r²SCAN+rVV10 predicts that a shorted thin-film capacitor of wurtzite-structured Zn₀.₆₇Mg₀.₃₃O(0001) with Al-terminated RhAl(001) as top and bottom electrodes (8 cation planes thick, ordered alloy with zigzag chains of the rarer cation, CsCl-type RhAl strained to fit the film, single domain) (remark: not checked against measurements; the electrode is strained by up to 5.8%; an interface reacted; a band edge is near the Fermi level in r2SCAN+rVV10, so carriers may spill into the film) has a polarization along the film normal for the mid-film geometry at zero electric field, with respect to the layered hexagonal structure of 84.5 μC/cm2 and an electric displacement field at the center of the film of 85.7 μC/cm2.
ωB97X-D3(BJ) gives the transition state of the gas-phase ligand exchange SiH2I2 + SiCl(CH3)3 → SiHClI2 + SiH(CH3)3 (singlet path) a magnitude of the imaginary vibrational frequency of 205 cm⁻¹, a bond length d_Si–Si of the additional intermolecular bond between the reactants of 2.96 angstrom, a Mayer bond order for the extra Si-Si bond linking the two reactants of 0.17 and a net charge of the first reactant fragment from Hirshfeld population analysis of -0.11 e.
PBEsol on HSE06 geometries predicts that N_O-N_O in rutile tin(IV) oxide (charge -1, spin 1/2, about Cs symmetry, nucleus: Sn with 5 O at 2.05 to 2.08 Å and 1 N at 2.11 Å, 2.11 Å from the atom with the most spin, mean of 2 alike) (remark: the isotropic part lacks core polarization) has a ¹¹⁹Sn isotropic hyperfine parameter of 317 MHz and a ¹¹⁹Sn dipolar hyperfine coupling T (A∥ = a_iso + 2T) of 6.64 MHz.
r²SCAN gives B on C's site with added H near the interface of SiO2 on 4H-SiC(11-20) (2.2 Å into the 4H-SiC from interface 1) (remark: one site in one model; includes a wider rearrangement of the stack; not checked against measurements) a binding energy of H relative to a free H atom (positive if bound), charge state +1 before and after binding of 2.41 eV, a binding energy of H relative to a free H atom (positive if bound), charge state 0 before and after binding of 3.14 eV and a H binding energy Eb (vs. free atom, positive = bound, EF at the 4H-SiC VBM) of 2.41 eV.
B2GP-PLYP-D3(BJ)//ωB97X-D3(BJ) gives the gas-phase dissociative electron attachment e⁻ + Ti(NHMe)(NMe2)3 → Ti(NMe2)3 + NHMe⁻ (remark: not checked against measurements) a thermochemical threshold at 0 K of 3.43 eV.
r²SCAN+rVV10 gives HfCp(NMe2)3 adsorbed on bare InP(110) (coverage 0.68 per nm², intact) a shortest adsorbate–surface N–In distance of 2.30 angstrom, a largest adsorption-induced change in Hf-N bond length of 0.182 angstrom, a largest adsorption-induced change in Hf-C bond length of -0.057 angstrom and a largest adsorption-induced change in C-N bond length of 0.030 angstrom.
G0W0@ωB97X-D3(BJ)//ωB97X-D3(BJ) predicts that gaseous Hf(MeCp)(NMe2) (name: (dimethylamido)(methylcyclopentadienyl)hafnium) (remark: not checked against measurements; a ground state's spin is unsure; spin-contaminated) has a binding energy of occupied level 7 counted down from the HOMO, degenerate levels counted once of 12.9 eV, a binding energy of occupied level 8 counted down from the HOMO, degenerate levels counted once of 13.2 eV, a binding energy of occupied level 9 counted down from the HOMO, degenerate levels counted once of 13.5 eV, a binding energy of occupied level 10 counted down from the HOMO, degenerate levels counted once of 13.6 eV, a binding energy of occupied level 11 counted down from the HOMO, degenerate levels counted once of 14.6 eV and a binding energy of occupied level 12 counted down from the HOMO, degenerate levels counted once of 14.7 eV.
r²SCAN gives an O atom (neighbours Zn at 1.89 Å (which has 3 O), Zn at 1.95 Å (4 O), Zn at 1.99 Å (4 O), Zn at 2.19 Å (4 O); 2.89 Å from the defect) at an O vacancy with one H 2.2 Å away (charge 0; as H on metal; the missing O was bonded to 4 Zn; the metals nearest to the vacant site are Zn at 1.5 Å, Zn at 2.3 Å, Zn at 2.9 Å, Zn at 3.1 Å and Zn at 3.2 Å) in amorphous multicomponent oxide with In, Ga and Zn cations in a mole ratio of 1:1:4 (remark: a learned potential made the glass; it may ionize in a larger cell; this form is never the stable one in HSE06) a s-like net spin within the atom's PAW radius of 0.005 electrons and a p-electron spin moment of the atom within its PAW sphere of 0.038 electrons.
PBEsol on r²SCAN geometries predicts that Be diffusion via vacancies in iridium monosilicide in Pnma (on Si's site, paired with a vacancy of Si, axes b < a < c) (remark: not checked against measurements) has a vacancy–solute binding energy, positive for attraction of 0.02 eV.
ωB97M-V/C-PCM//B3LYP-D4 predicts that the aqueous cleavage of the Zr-N bond of ZrF3-NHZr(OH)3 (a cluster model of the oxidised surface of a nitride of Zr) by OH⁻ (3 further explicit waters, etchant at 1 mol/L, hydrolysis) (remark: this method missed its lab check; includes the metal's uptake of water; the metal may hold too few waters; forms with a further bridge, which can be much lower, were left out) has a Gibbs free energy of the reactant complex relative to the separated reactants at 25 °C of -295.9 kJ/mol.
RPBE gives a single Mo adatom on two layers of pseudomorphic W on Ru(0001) (remark: not checked against measurements; probably depends on the cell's size; the added element's arrangement is assumed) a surface migration energy by the hopping mechanism, easiest direction of 0.187 eV and a surface migration energy by the hopping mechanism, second easiest direction of 0.203 eV.
DD-PBE0 on HSE06 geometries gives In on Si's site next to interstitial Cr in diamond cubic Si in Fd-3m (charge 0, spin 5/2, about C3v symmetry, nucleus: Cr with 9 Si at 2.50 to 2.81 Å and 1 In at 2.64 Å, part of the defect and with the most spin) (remark: transition-metal guests' couplings missed their lab check; the orbital term is left out, and may be large) a ⁵³Cr isotropic hyperfine parameter a of 14.8 MHz and an axial part (A∥ − A_iso)/2 of the ⁵³Cr hyperfine tensor of -0.15 MHz.
rev-vdW-DF2 gives the reaction CoCl2* → CoCl* + Cl* on Co/Si-terminated CoSi(100) precovered with 20.5 Co per nm² (1.17 nm² cell) a transition-state Co–Cl bond length for the bond being broken of 2.48 angstrom, a ν‡ (magnitude of the imaginary frequency, fixed slab) of 57 cm⁻¹, a net QTAIM charge on the adsorbate in the transition state of -0.69 e and a zero-point energy correction to the forward activation energy of -0.01 eV.
DD-r²SCAN predicts that Cl_O-Zr_Al in corundum (aluminum(III) oxide) (in its lowest form at each charge) (remark: the supercell may bias an open shell's anisotropy; not checked against measurements) has a min eig(Pij), elastic dipole tensor, q = +1, EF − E_VBM = 0 (positive for expansion) of 29.9 eV, an elastic dipole P_mid (intermediate eigenvalue, positive for outward expansion of the crystal), charge +1, EF = VBM of 39.5 eV and a maximum eigenvalue of the elastic dipole tensor Pij for q = +1 and EF = E_VBM (positive = expansive) of 45.7 eV.
harmonic transition-state theory on r²SCAN+rVV10//rev-vdW-DF2 predicts that COH* → CO* + H* on Hf/N-terminated HfN(100) (remark: the same calculation in rev-vdW-DF2 missed its lab check on barriers) has a log10 of the rate constant of the forward reaction in s⁻¹ at 200 °C of 4.8, a log10 of the rate constant of the forward reaction in s⁻¹ at 300 °C of 6.2, a log10 of the rate constant of the forward reaction in s⁻¹ at 400 °C of 7.2 and a log10 of the site-normalized backward rate constant in s⁻¹ at unit coverages, 300 °C of -9.0.
HSE06 on r²SCAN geometries predicts that a Zn atom (bonded to 4 O; 3.50 Å from the defect) at an O vacancy (charge +2; the missing O was bonded to 1 In and 2 Zn; nearest metals In at 2.2 Å, Zn at 2.7 Å, Zn at 2.8 Å, Zn at 2.8 Å and Zn at 3.0 Å) in amorphous multicomponent oxide with In, Ga and Zn cations in a mole ratio of 5:1:6 (remark: such values missed their lab check; a learned potential made the glass; includes a lasting rearrangement of the glass) has a C_Q(⁶⁷Zn) of 34.0 MHz.
r²SCAN+rVV10 predicts that the etch step (*N)3Si(NH2) + HF(g) → (*N)3SiF + NH3(g) (HF replacing NH2, with a neighbouring group of the surface as the proton's relay) on amorphous Si3N4 with 4.3 NH2 and 4.3 NH per nm² (at the Si that starts bonded to N at 1.73, N at 1.73, N at 1.79 and N at 1.79 Å, whose 1.73 Å bond breaks, 1.16 nm² cell) (remark: one patch of a glass that a learned potential made; one site of one small amorphous model; the surface is metastable, as it has a lower form) has a ΔZPE‡ (relative to the adsorbed state) of 0.08 eV, a ΔZPE (separated reactants → TS) of 0.14 eV and a vibrational zero-point correction to ΔE_ads of the unreacted molecule of 0.07 eV.
HSE gives Al_C-S_C in carbon in Fd3̄m (in its lowest form at each charge) a relaxation volume ΔV_rel of the 0 charge state of 17.9 Å^3, a lowest (most negative or least positive) strain derivative of the formation energy among defect orientations, (001) biaxial tension, q = 0 of -1079 meV/%, an upper bound over defect orientations of the formation energy change per unit tensile biaxial strain in the (001) plane, defect charge 0 of -849 meV/%, a dE_f/dε for uniaxial stress ∥ [110] (ε > 0 in tension, q = 0, min. over orientations) of -714 meV/% and a dE_f/dε for uniaxial stress ∥ [110] (ε > 0 in tension, q = 0, max. over orientations) of -354 meV/%.
r²SCAN predicts that an ordered alloy with As on 1 of 16 Ge sites in Ge in Fd-3m (neutral Ge15As cell of symmetry F-43m, in shear on (111) along [11-2], other stresses relaxed) has a true (Cauchy) shear stress when sheared by 38.5% of 5.55 GPa and a true (Cauchy) shear stress when sheared by 42% of 5.44 GPa.
RPBE//r²SCAN+rVV10 gives the reaction O-H* + Cu(dmap)2 → O-Cu(dmap)* + Hdmap (first ligand exchange; dmap = 1-dimethylamino-2-propoxo) on hydroxylated m-HfO₂(1̄11) (2.3 terminal OH nm⁻², 2.3 bridging OH nm⁻²) (1.31 nm² cell) (remark: r2SCAN+rVV10 missed its lab check on barriers; the path ends above the lowest product, and the step's own rise may be far lower) an effective energy barrier including the desorption step (largest climb from any state to any later state) of 0.90 eV.
LAK on r²SCAN geometries gives an O atom (bonded to 1 In, 1 Ga and 2 Zn; 2.83 Å from the defect) at an O vacancy holding two H (charge 0; as two H on metals; the missing O was bonded to 1 In, 1 Ga and 1 Zn; nearest metals Zn at 1.8 Å, Ga at 2.1 Å, In at 2.6 Å, Ga at 3.1 Å and Ga at 3.2 Å) in amorphous In-Ga-Zn oxide (In:Ga:Zn = 1:2:1) (remark: such values missed their lab check; a learned potential made the glass) an oxygen-17 quadrupolar coupling C_Q of 2.67 MHz.
optB86b-vdW on r²SCAN geometries predicts that the point defect Zn_W in tungsten hemicarbide in P3̄1m (remark: not checked against measurements) has a defect formation energy of dissolved Zn, chemical potentials fixed by bulk Zn and bulk W of 1.31 eV.
r²SCAN on r²SCAN+rVV10 geometries gives one H2 molecule in HfAl₂O₅ in the amorphous state (remark: not checked against measurements; a learned potential made the glass; for the intact gas, which may also react with the glass) a ΔE_sol (free gas → lowest-energy site, negative if exothermic, median over 5 cells) of 0.36 eV.
collision theory for hard spheres 5 Å across predicts that the gas-phase ligand exchange Nb(N(CH3)2)5 + AlH(CH3)2 → NbH(N(CH3)2)4 + Al(N(CH3)2)(CH3)2 (remark: not checked against measurements; no saddle was found, and the real rate may be far lower) has a log10 of an upper bound on the high-pressure-limit rate coefficient in cm³ molecule⁻¹ s⁻¹ at 100 °C of -9.5, a log10 of an upper bound on the high-pressure-limit rate coefficient in cm³ molecule⁻¹ s⁻¹ at 200 °C of -9.4, a log10 of an upper bound on the high-pressure-limit rate coefficient in cm³ molecule⁻¹ s⁻¹ at 300 °C of -9.4 and a log10 of an upper bound on the high-pressure-limit rate coefficient in cm³ molecule⁻¹ s⁻¹ at 400 °C of -9.4.
r²SCAN+rVV10 gives a parallel bilayer of MgCl2 on HfS2 in AbC AbC stacking (sites lettered from the bottom, anions in capitals, strained to a common lattice) (remark: not checked against measurements) a calculated Eg of 1.60 eV.
PBEsol on r²SCAN geometries gives Mn migration by the vacancy mechanism in TaB2 in P6/mmm (on Ta's site, paired with a vacancy of Ta) (remark: not checked against measurements) a vacancy–solute binding energy, positive for attraction of -0.03 eV.
optB88-vdW//rev-vdW-DF2 predicts that SiH₃CH₃* → CH₃* + SiH₃* on Cl-precovered, Si-terminated NiSi₂(111) (9.5 Cl/nm²) (1.15 nm² cell) (remark: the same calculation in rev-vdW-DF2 missed its lab check on clean surfaces' barriers; the surface itself rearranges; the layer rearranges into a higher form than its reference, and a lower one may exist; the barrier may be too high, as the path starts above the reactants' lowest state) has a transition-state energy relative to the separately adsorbed products of 1.96 eV.
r²SCAN on HSE06 geometries predicts that F_O-Hᵢ in zircon-type ZrSiO₄ (charge -1, spin 1/2, about C1 symmetry, nucleus: O with 1 Si at 1.61 Å and 2 Zr at 2.20 to 2.23 Å, 2.23 Å from the atom with the most spin) (remark: the sign means little, as η is near 1) has a CQ(¹⁷O) of -2.47 MHz.
binary-encounter-Bethe (BEB) theory on Hartree-Fock orbitals with an ωB97M-V threshold predicts that gaseous MnMe(CO)4 (name: tetracarbonyl(methyl)manganese) (remark: not checked against measurements) has a total electron ionization cross section at 10 eV of 0.167 Å².
RPBE//r²SCAN+rVV10 predicts that the reaction Hf* + 4 F* + 3 Sn(acac)2(g) → Hf vacancy + HfF(acac)3(g) + 3 SnF(acac)(g) at a top Hf atom (originally bonded to 6 F) on HfF4(-111) (1.78 nm² cell) (remark: r2SCAN+rVV10 missed its lab check on which materials etch) has an energy of the overall reaction per atom removed of 0.44 eV.
HSE gives the point defect N_O in monoclinic zirconium(IV) oxide (on the O site with 3 Zr neighbours at a mean 2.09 Å, net spin 0 μB at charge +3 and 1 μB at charge +2, in a metastable form at charge +2) (remark: one charge is never the lowest (negative U); the spin is unsure) an ε(3+/2+) − Ev of 1.64 eV and an Ec − ε(3+/2+) of 3.65 eV.
binary-encounter-Bethe (BEB) theory on G0W0 levels//ωB97X-D3(BJ) gives gaseous Re(NMe2) (name: (dimethylamido)rhenium) (remark: not checked against measurements) a total electron ionization cross section at 50 eV of 16.0 Å², a total electron ionization cross section at 70 eV of 16.3 Å², a total electron ionization cross section at 100 eV of 15.5 Å², a total electron ionization cross section at 200 eV of 12.0 Å², a total electron ionization cross section at 500 eV of 6.96 Å² and a total electron ionization cross section at 1000 eV of 4.20 Å².